| Compound | Space group | Case | experimental value | Method | Remark | Computed maximum gap around the Fermi energy [eV] | Total spin magnetic moment of the cell [μB] | Largest local magnetic moment (spin contribution) [μB] |
|---|---|---|---|---|---|---|---|---|
| chalcopyrite ZnSnP2 | I-42d | Mg substituting for Sn, 1 in 10 | ZnSnP2 (chalcopyrite, I-42d): band gap 1.45 eV (300 K, direct, undoped) | B3PW91 | doubtful: the k-mesh, or the interpolation on it, may be too coarse | 1.311 | 2 | 0.086 |